Simulation summary

[HSE06 (partly with r²SCAN force constants) + T-matrix] cubic BAs (space group F-43m), interstitial Al, charge +1 (remark: not checked against measurements; rough, as its electronic state depends on the k-points; the force constants are rough): lowest phonon resonance frequency (sharp or broad resonance) in the scattering phase shifts = 6.2 THz
[HSE06 (partly with r²SCAN force constants) + T-matrix] zinc-blende GeSi (space group F-43m), Mn on Si's site, ordered model, neutral, 3 unpaired electrons (remark: not checked against measurements; leaves out scattering by the defect's spin or reorientation; rough, as its electronic state depends on the k-points; the real, disordered material conducts heat much less well): lowest phonon resonance frequency (sharp or broad resonance) in the scattering phase shifts = 1.9 THz